Computed values

* diamond (carbon), +2% equibiaxial strain in (001): PBEsol calculated smallest direct gap 5.032 eV [experiment: unstrained C (diamond, Fd-3m): smallest direct gap = 7.3 eV (298 K)]
* Ti2NbRu3 in P4/mmm: PET-OMat-S (machine-learned potential) bulk modulus 214 GPa
* diamond cubic elemental silicon: PBEsol calculated band gap 0.47 eV [experiment: band gap = 1.11 eV (300 K)]
* L12 PdCu3 in Pm-3m, +1.6% equibiaxial strain in (001): r2SCAN resistivity times mean free path, ρλ (along c) 8.071 10⁻¹⁶ Ω m², energy relative to the unstrained cell 2.755 meV/atom, mean in-plane stress, positive in tension 2.065 GPa
* ordered NbAs0.5P0.5 in P-6m2: r2SCAN formation energy -0.95 eV per atom
* zincblende cadmium(II) selenide: MACE-MPA-0 (machine-learned potential) energy relative to the wurtzite structure 3.14 meV/atom
* WMo2 in I4/mmm, same cell size and shape as TiMo2: PBEsol resistivity times mean free path, ρλ (in the basal plane) 6.581 10⁻¹⁶ Ω m², resistivity times mean free path, ρλ (along c) 6.375 10⁻¹⁶ Ω m²
* AuInO2 in P6_3/mmc: revPBE (remark: doubtful) density of states within about 0.2 eV of the Fermi level 0.047 states/eV per atom